DFT results

## Pt₃IrBa₂Ge₄ (space group P-4m2, tetragonal), point defect Sr_Ba, 1 in 8
HSE12s results
density of states within about 0.4 eV of the Fermi energy: 0.414 states/eV per atom

## SnSi6C4Ge3 (space group P1), In substituting for Si (site 1 of 6), 1 in 18
r²SCAN+SOC results
density of states within about 0.4 eV of the Fermi energy: 0.095 states/eV per atom

## Zn₂AuPdSr₂ (space group Pmc2₁, orthorhombic)
r²SCAN+D3(BJ) results
density of states within about 0.4 eV of the Fermi energy: 0.492 states/eV per atom
mixing energy relative to SrPdZn and SrAuZn in the Pnma structure: 4.051 meV/atom

## Ag2HgGeS2Te2 (space group Fmm2)
DFT (PBEsol) results
density of states within about 0.4 eV of the Fermi energy: 0.140 states/eV per atom

## RuCoNiAl3 (space group P4mm)
DFT (PBEsol) results
density of states within about 0.4 eV of the Fermi energy: 0.451 states/eV per atom

## CrTiZr₄N₆ (space group P3m1, trigonal)
r2SCAN meta-GGA results
density of states within about 0.4 eV of the Fermi energy: 0.301 states/eV per atom
spin polarization near the Fermi level: -11.06 %
highest spin magnetic moment among all atomic sites: 2.378 μB

## orthorhombic NiTiSi (space group Pnma, orthorhombic), point defect Si_Ni×, 24-atom cell
HISS results
density of states within about 0.4 eV of the Fermi energy: 0.344 states/eV per atom

## PbMgKCs (space group Pm, monoclinic), point defect Sb_Pb, 1 in 12
DFT (PBEsol) results
density of states within about 0.4 eV of the Fermi energy: 0.233 states/eV per atom

## L12 Co₃Ta, point defect Ca_Ta, 1 in 8
DFT (PBEsol) results
density of states within about 0.4 eV of the Fermi energy: 1.243 states/eV per atom

## Al₂Co₃Fe (space group P4/mmm, tetragonal)
r²SCAN+rVV10 results
density of states within about 0.4 eV of the Fermi energy: 0.274 states/eV per atom
spin polarization near the Fermi level: 18.72 %
highest spin magnetic moment among all atomic sites: 3.035 μB

## A15 trivanadium silicide (space group Pm-3n, cubic), point defect Be_Si, 1 in 8
rSCAN results
density of states within about 0.4 eV of the Fermi energy: 1.232 states/eV per atom

## Zr₅S₈ (space group R-3m, rhombohedral)
HSE06 hybrid DFT results
density of states within about 0.4 eV of the Fermi energy: 0.274 states/eV per atom